sulvanite-type Cu3TaS4 / DFT-r2SCAN / energy cost of the most favourable interchange of two atoms of different species: 3.41 eV
intermetallic HfMn3 in P3m1 / DFT-r2SCAN / energy cost of the most favourable interchange of two atoms of different species: -0.30 eV
intermetallic Lu3In in P63/mmc / DFT-r2SCAN / energy cost of the most favourable interchange of two atoms of different species: 0.97 eV
barium tantalum nitride (Ba2TaN3) in C2/c / DFT-r2SCAN / energy cost of the most favourable interchange of two atoms of different species: 4.40 eV
silver iridium telluride (AgIrTe4) in P2/m / r2SCAN+rVV10 / energy cost of the most favourable interchange of two atoms of different species: 0.95 eV
intermetallic ScCu5 in F-43m / DFT-r2SCAN / energy cost of the most favourable interchange of two atoms of different species: 1.77 eV
intermetallic Ca3Ir2In2 in Pbcm / DFT-r2SCAN / energy cost of the most favourable interchange of two atoms of different species: 0.65 eV
Ag2HgGeSe2S2 in C2 / DFT-HSE06 / energy cost of the most favourable interchange of two atoms of different species: 0.16 eV
silver magnesium gallium selenide (AgMgGaSe3) in Cm / DFT-HSE06 / energy cost of the most favourable interchange of two atoms of different species: 0.13 eV
gadolinium cobalt germanide (Gd3Co4Ge4) in I-43m / DFT-r2SCAN / energy cost of the most favourable interchange of two atoms of different species: 2.59 eV
KInSb4 in Pnma / r2SCAN+rVV10 / energy cost of the most favourable interchange of two atoms of different species: 0.87 eV
La3AuSi3 in C2/m, elements: metals / DFT-r2SCAN / energy cost of the most favourable interchange of two atoms of different species: 0.54 eV